DFT results

N at the Σ3(110) twist GB in bcc W, areal solute density 1.17 atoms/nm²
functional: DFT (r2SCAN)
remark: this method missed its lab check
strongest-binding-site segregation energy, relative to the most stable site in bulk W (negative if bound): -1.71 eV